Within harmonic transition-state theory on RPBE//rev-vdW-DF2, B2* dissociation to 2 B* on Mo(110) (remark: the saddle has no imaginary mode on a rigid slab) is found to have a log10 k_f(200 °C) in s⁻¹ of 8.2, a log10 k_f(300 °C) in s⁻¹ of 9.1, a log10 k_f(400 °C) in s⁻¹ of 9.7 and a log10 of the backward rate constant in site⁻¹ s⁻¹ at 300 °C and unit coverages of 10.9. Within DD-PBE0 on HSE06 geometries, antisite nitrogen on the aluminum sublattice in aluminum nitride (charge -2, spin 1, about Cs symmetry, nucleus: Al with 4 N at 1.86 to 1.92 Å, 2.89 Å from the atom with the most spin) is found to have a ²⁷Al C_Q of 8.29 MHz and a Voronoi atomic spin population ρ of 0.033 electrons. The etch step (*Si)(*SiF)SiF2 + H(g) → (*Si)SiHF2 + *SiF• (H• breaking the Si-Si chain bond; once the site has reacted with 1 F2) on Si(110):F (1 F per top Si) (cell area 1.25 nm²) was studied in r²SCAN+rVV10, where its change in outward dipole moment per cell from the initial surface to the adsorbed products equals 0.09 e Å. gaseous SiCl2(NHMe2) (name: dichloro(dimethylamine)silicon) was studied in ωB97X-D3(BJ), where its ZPE equals 2.725 eV. C on Mg's site in MgO in Fm-3m (charge -2, 2 unpaired electrons, C relaxed off the site, like an interstitial beside a vacancy, no free-carrier scattering, 1e20 defects/cm³) was studied in r²SCAN + T-matrix and Boltzmann transport (remark: this method missed its lab check on dopants that give free carriers; the defect's scattering is probably a little low; leaves out scattering by the defect's spin or reorientation), where its lattice thermal conductivity at room temperature with a boundary scattering length of 20 nm equals 14.0 W m-1 K-1, its lattice thermal conductivity at room temperature with a boundary scattering length of 100 nm equals 19.8 W m-1 K-1 and its lattice thermal conductivity at room temperature with a boundary scattering length of 1000 nm equals 25.2 W m-1 K-1. MoO2Cl2 adsorbed on a full inhibitor layer of (dimethylamino)trimethylsilane (bound by SiMe3(NMe2) + H* → SiC3H9* + C2H7N; 3.4 per nm²) on amorphous InGaZnO4 with 6.9 OH/nm² (A = 1.16 nm², P = 10 Pa) was studied in transition-state theory on HSE06-D3(BJ)//r²SCAN+rVV10 (remark: not checked against measurements; one patch of a glass that a learned potential made; the slab has a lower form; with estimated vibrations), where its log10 of the equilibrium site occupancy (fraction of sites) by the intact molecule at 400 °C, neglecting reactions equals -10.2. the [BF(OH)2] species in an aqueous medium (trigonal planar, singlet) was studied in ωB97M-V/SMD//B3LYP-D4 with no outer waters, where its WBI of the B-F bond equals 0.82 and its B–OH Wiberg bond index equals 1.02. Within HSE06 on r²SCAN+rVV10 geometries, polar orthorhombic (Pca21) HfO2 with Y on 12.5% of the cation sites and compensating vacancies on 3.12% of the O sites, with the dopants filling adjacent cation planes in turn, normal to the polar phase's a axis (stress-free, Hf28Y4O62 cell, uniform polarization reversal with the polar and spacer layers swapping roles) (remark: not checked against measurements) is found to have a polarization reversal barrier of 60.0 meV per formula unit.